Calculated properties

compound, system, theory, remark, max. bond angle C-Mo-C [degrees]
gaseous MoBr(CO)4⁺, "singlet, cation of: bromotetracarbonylmolybdenum", ωB97X-D3(BJ), a ground state's spin is unsure, 120